{"formula": "MgZn2-type ScTc2(0001)", "xc": "learned potential, on a structure that it relaxed and DFT didn't", "E_ads(N) from an ML potential on its own relaxed geometry without DFT relaxation [eV]": -1.12, "E_ads(O) from an ML potential on its own relaxed geometry without DFT relaxation [eV]": -1.78, "nitrogen adsorption energy minus oxygen adsorption energy from a machine-learning force field (MLFF), on an MLFF-optimised structure not optimised by DFT [eV]": 0.66}
{"formula": "orthorhombic Mn2Os3Si(100)", "sg": "Immm", "case": "slab: large", "xc": "learned potential, on a structure that it relaxed and DFT didn't", "E_ads(N) from an ML potential on its own relaxed geometry without DFT relaxation [eV]": -0.95, "E_ads(O) from an ML potential on its own relaxed geometry without DFT relaxation [eV]": -0.67, "nitrogen adsorption energy minus oxygen adsorption energy from a machine-learning force field (MLFF), on an MLFF-optimised structure not optimised by DFT [eV]": -0.28}
{"formula": "monoclinic Cr4C3(31-1)", "sg": "C2/m", "case": "slab: large", "xc": "learned potential, on a structure that it relaxed and DFT didn't", "E_ads(N) from an ML potential on its own relaxed geometry without DFT relaxation [eV]": -0.83, "E_ads(O) from an ML potential on its own relaxed geometry without DFT relaxation [eV]": -0.23, "nitrogen adsorption energy minus oxygen adsorption energy from a machine-learning force field (MLFF), on an MLFF-optimised structure not optimised by DFT [eV]": -0.61}
{"formula": "Cr6C5", "sg": "C2/m", "case": "(131) surface, slab: large", "xc": "learned potential, on a structure that it relaxed and DFT didn't", "E_ads(N) from an ML potential on its own relaxed geometry without DFT relaxation [eV]": -0.41, "E_ads(O) from an ML potential on its own relaxed geometry without DFT relaxation [eV]": 0.13, "nitrogen adsorption energy minus oxygen adsorption energy from a machine-learning force field (MLFF), on an MLFF-optimised structure not optimised by DFT [eV]": -0.54}